First-principles data

Calculations on the aqueous conversion of [Hg(C2H3N3)2(H2O)3]²⁺ (distorted square pyramidal, singlet, ligand bound by 2 ring N, protonated at ring N ×2) to [Hg(C2H3N3)2(H2O)2]²⁺ (seesaw, singlet, ligand bound by 2 ring N, protonated at ring N ×2) (balanced by liquid water; ligand, in any protonation state: 1,2,4-triazole) with PBE0-D3(BJ)/SMD//B3LYP-D4 with no outer waters (remark: not checked against measurements; a structure keeps a stray imaginary mode) yield a ΔG° at 25 °C of -13.6 kJ/mol.
Calculations on the reaction Si2H6* → 2 SiH3* on Ni/Si-terminated NiSi(111) precovered with 0.6 iPr-dad per nm² (1.54 nm² cell, iPr-dad: 1,4-diisopropyl-1,4-diazabutadiene) with rev-vdW-DF2 (remark: this method missed its lab check on clean surfaces' barriers; an adsorbed state may be short-lived) yield a transition-state energy relative to the adsorbed reactant of 0.47 eV.
With PBEsol on r2SCAN geometries, we obtain for Hf diffusion via vacancies in Ta2AlC [P63/mmc] (initial configuration Hf on Al site plus V(Al), ground-state pair has Hf shifted to the Ta site) (remark: not checked against measurements; the host rearranges differently round the pair and the lone vacancy) a binding energy of the solute–vacancy pair (positive values mean binding) of 0.12 eV.
Calculations on the elementary step CH2CH* → CH2* + CH* over Al/Cu-terminated η2-CuAl(001) with lattice axes ordered b < c < a with rev-vdW-DF2 (remark: not checked against measurements) yield a surface reaction energy ΔE, each adsorbate in its own cell of 0.04 eV.
With LAK on r2SCAN geometries, we obtain for an O atom (bonded to 3 Ga; 2.71 Å from the defect) at an O vacancy with two H 3.5 and 4.1 Å away (charge 0; as two H on metals; the missing O was bonded to 1 In and 2 Ga; the metals nearest to the vacant site are Ga at 2.0 Å, In at 2.0 Å, Ga at 2.3 Å, In at 3.0 Å and In at 3.5 Å) in indium gallium oxide (amorphous, 1 In per 2 Ga) (remark: such values missed their lab check; a learned potential made the glass) a NQCC C_Q for ¹⁷O of 4.59 MHz.
Calculations on Pt migration by the interstitial mechanism in α-Al2O3 [R-3c] (path: the lowest for long-range travel, charge 0) with DFT (r2SCAN) (remark: depends on the cell's size; not checked against measurements) yield a migration barrier Em of 1.21 eV.
With rev-vdW-DF2, we obtain for an ordered monolayer of the carboxylic acid C7H6O2 (R-COOH → RCOO* + H*, R = phenyl, H* on a surface anion) on pristine (010) surface of β-Ga2O3 (surface density 1.46 molecules per nm², 1 in each cell) an average number of bonds to the surface of 2 per molecule and an average O(molecule)–Ga(surface) bond distance of 1.94 Å.
Calculations on Cl migration by the interstitial mechanism in ZrSi2 [Cmcm] (at rest Cl takes a site of Si and pushes that atom out, in the fastest direction, along [100], under 1 bar each of HCl and H2, as if the solution stayed dilute and no compound formed) with r2SCAN + harmonic transition-state theory (remark: not checked against measurements; one saddle of the network is mostly a move of host atoms, with an assumed prefactor; reaching this path from the most stable site may cost more) yield a log₁₀ of the permeability Φ (atoms m⁻¹ s⁻¹) at 100 °C of -63.3, a log₁₀ of the permeability Φ (atoms m⁻¹ s⁻¹) at 400 °C of -27.5 and a log₁₀ of the permeability Φ (atoms m⁻¹ s⁻¹) at 800 °C of -10.8.
With DLPNO-CCSD(T)/CBS//B3LYP-D4 plus ωB97M-V/SMD solvation, we obtain for the aqueous cleavage of the Si-Si bond of Si(OH)3-SiH2PH2 (a cluster model of phosphorus-doped silicon) by water (associative reaction in pure water with 3 more waters included explicitly) (remark: this method missed its lab check; in ωB97M-V/SMD it lies below a neighboring minimum, so is no barrier from that side) a Gibbs free energy of the first transition state (Si-O bond formation) relative to the separated reactants at 25 °C of 59.3 kJ/mol and a G_rel of the 3rd TS (2 H transfers, T = 25 °C, separated reactants as reference) of 78.4 kJ/mol.
With DFT (r2SCAN), we obtain for La on Hf's site in HfO2 [Pca21] (net spin 2 μB at charge +1 and 1 μB at charge 0, in a metastable form at charge 0) (remark: the same atoms are lower as another defect; from an extrapolated curve; such values missed their lab check) a ΔE_rel at q = +1, initial geometry q = 0 of 0.64 eV and a Huang–Rhys S of the final charge state +1 after a vertical transition at the geometry of charge state 0 of 19.
Calculations on interstitial C near the interface of nitrided SiO2 on 4H-SiC(11-20) (0.9 Å into the 4H-SiC from interface 2, bonded to 1 C + 2 Si at charge +2, bonded to 4 Si at charge -2) with hybrid DFT (HSE06) (remark: one site in one model; the defect moves or rebonds away from this site) yield a total spin moment in charge state -2 of 0.00 Bohr magnetons, a shortest interatomic distance from the C atom to a bonded neighbour, Si, charge state -2 of 1.846 Å and an intrinsic atomic orbital (IAO) partial charge of C in charge state -2 of -1.07 e.
With PBE0-D3(BJ)/SMD//B3LYP-D4, we obtain for attack by H2F3⁻(aq) on the SiON model cluster Si(OSiH3)3-NHSiH3 with rupture of the Si–N bond (plus 3 explicit H2O, etchant conc. 1 M, proceeding associatively) (remark: this method missed its lab check; ωB97M-V's Si-N barriers are far below those from measured etch rates) an activation free energy at 25 °C (largest rise from the reactants or any earlier minimum) of 60.0 kJ/mol and a decadic logarithm of the Eyring–Polanyi rate per bond in s⁻¹ at 25 °C with etchant at 1 mol dm⁻³ of 2.3.
With transition-state theory with Eckart tunneling on PBE0-D3(BJ)//ωB97X-D3(BJ), we obtain for the gas-phase abstraction Rh(MeCp)(chd) + Br → Rh(cyclo[C(CH2)CHCHCHCH])(chd) + HBr (chd: 1,3-cyclohexadiene) (remark: not checked against measurements) a log10 k_HPL at 100 °C (k in cm³/molecule/s) of -10.1, a log10 k_HPL at 200 °C (k in cm³/molecule/s) of -10.4, a log10 k_HPL at 300 °C (k in cm³/molecule/s) of -10.8 and a log10 k_HPL at 400 °C (k in cm³/molecule/s) of -11.1.
With r2SCAN+rVV10, we obtain for the etch step (*NH)2(*O)SiF + HF(g) + HF(g) → (*NH)2SiF2 + *OH + HF(g) (HF breaking the Si-O back bond, with a second HF as the proton's relay; NH in place of two of the site's O neighbours) on single-silanol-terminated (101) surface of α-cristobalite SiO2 with a hydroxyl density of 4.9 nm⁻² (A_cell = 1.63 nm²) (remark: not checked against measurements) an E_coads (both molecules before reaction, negative when bound) of -1.44 eV, a ΔE_rxn with reactants and products at infinite separation of -0.07 eV, a reaction energy ΔE at the most favourable site found (isolated reactants to isolated products) of -0.24 eV and a reaction energy ΔEr (free reactants to adsorbed products, desorption excluded) of -0.62 eV.
Calculations on the P21/c monoclinic phase of ZrO2 with Ge dopants on 3.12% of cation sites and Ce co-dopants on 3.12% (σ = 0, single SQS configuration, Zr30GeCeO64) with r2SCAN+rVV10 yield a Bader charge of Ge (average) of 2.51 e, a Bader charge of Zr (average) of 2.68 e, a Bader charge of Ce (average) of 2.41 e and a Bader charge of O (average) of -1.33 e.
Calculations on the product-complex minimum on the gas-phase potential energy surface for the protolysis PtF6 + CH3SH → Pt(CH3S)F5 + HF (triplet electronic state) with ωB97M-V//ωB97X-D3(BJ) (remark: not checked against measurements; strong spin-orbit coupling is left out) yield an enthalpy change from the free reactants at 298 K of -315.0 kJ/mol.